Formula  Case  Theory  Remark  Result
bare W(110)  MoF6 adsorbed on a full inhibitor layer of aniline (bound by aniline → C6H6N* + ½ H2; 2.7 per nm²), less one molecule per cell,, 1.48 nm² cell, gas at 10 Pa  transition-state theory on optB88-vdW//r2SCAN+rVV10  not checked against measurements; with estimated vibrations  log₁₀ of the equilibrium fractional surface coverage of the undissociated molecule at 400 °C, reactions excluded 0.0
amorphous HfO2 surface with an OH density of 6.7 nm⁻²  inhibitor layer of p-toluidine (bound by toluidine + OH* → C7H8N* + H2O), slab cell with a surface area of 1.19 nm²  optB88-vdW//r2SCAN+rVV10  r2SCAN+rVV10 missed its lab check on layers' densities and losses; one patch of a glass that a learned potential made; the full layer is unfavourable at 200 °C and 100 Pa  saturation coverage θ_sat (filled until no sites remain or further molecules gain over 0.5 eV less than the first) 4.2 molecules per nm²
clean TiN (100) facet  reaction MoCl5 → MoCl4* + Cl* at a full inhibitor layer of CF3C2H4SH (bound by CF3C2H4SH → C3H4SF3* + ½ H2; 5.6 per nm²), less one molecule per cell,, lateral cell area 1.78 nm², under 10 Pa of gas  transition-state theory on rev-vdW-DF2//r2SCAN+rVV10  not checked against measurements; a product has no bond to the surface, and might desorb; its electronic state is in doubt; the product can fall back, so it assumes a further step that takes 1 s; with estimated vibrations  log10 of the net turnover frequency in s⁻¹ at 250 °C, neglecting competing reactions -14.5; log10 of the net turnover frequency in s⁻¹ at 400 °C, neglecting competing reactions -11.9; log10 of the net turnover frequency in s⁻¹ at 550 °C, neglecting competing reactions -11.7
amorphous SiO2 surface with an OH density of 4.1 nm⁻²  reaction Co(CO)3(NO) → Co(CO)2(NO)* + CO at a full inhibitor layer of (dimethylamino)trimethylsilane (bound by SiMe3(NMe2) + H* → SiC3H9* + C2H7N; 2.8 per nm²), less one molecule per cell,, lateral cell area 1.45 nm², under 10 Pa of gas  transition-state theory on r2SCAN+rVV10  not checked against measurements; from a constrained structure, not a true saddle; one patch of a glass that a learned potential made; the slab has a lower form; with estimated vibrations  log10 of the net turnover frequency in s⁻¹ at 150 °C, neglecting competing reactions -13.2; log10 of the net turnover frequency in s⁻¹ at 250 °C, neglecting competing reactions -10.5; log10 of the net turnover frequency in s⁻¹ at 350 °C, neglecting competing reactions -8.7
bare Ru(0001) slab  bis(cyclopentadienyl)cobalt adsorbed on a full inhibitor layer of acetic acid (bound by AcOH → C2H3O2* + ½ H2; 7.6 per nm²), less one molecule per cell,, slab cell with a surface area of 1.57 nm²  transition-state theory on optB88-vdW//r2SCAN+rVV10  not checked against measurements; with estimated vibrations  base-10 logarithm of the rate constant for desorption of the intact molecule in s⁻¹ at 150 °C 11.2; base-10 logarithm of the rate constant for desorption of the intact molecule in s⁻¹ at 250 °C 12.3; base-10 logarithm of the rate constant for desorption of the intact molecule in s⁻¹ at 350 °C 12.9
bare Cu(111) slab  dicarbonyl(cyclopentadienyl)cobalt adsorbed on a full inhibitor layer of butanethiol (bound by BuSH → C4H9S* + ½ H2; 6.1 per nm²), slab cell with a surface area of 1.48 nm²  rev-vdW-DF2//r2SCAN+rVV10  not checked against measurements  E_ads of the molecule (negative = bound) -0.35 eV